SnO2 (tetragonal, P42/mnm) with 6.25% P occupancy of the Sn site (1.7×10²¹ cm⁻³), periodic neutral impurities, r2SCAN lattice of the undoped host, spin-orbit coupling neglected by TASK on r2SCAN geometries (remark: the same calculation in HSE06 missed its lab check) → electron optical mass parallel to c for the rigid-band host at equal carrier concentration 0.406 mₑ, in-plane (⊥ c) electron optical mass for the rigid-band host at equal carrier concentration 0.490 mₑ
R3m-phase InGaZnO4 doped on the Ga site at Nb/(Nb + Ga) = 11.1 at.% (1.4×10²¹ Nb atoms/cm³), Ga and Zn ordered into separate layers, periodic C1h impurity centers in the neutral charge state, lattice vectors from r2SCAN before doping, SOC off by LAK on r2SCAN geometries (remark: the same calculation in HSE06 missed its lab check; another form is close in energy, and other methods may prefer it) → electron optical mass parallel to c for the rigid-band host at equal carrier concentration 0.518 mₑ, in-plane (⊥ c) electron optical mass for the rigid-band host at equal carrier concentration 0.444 mₑ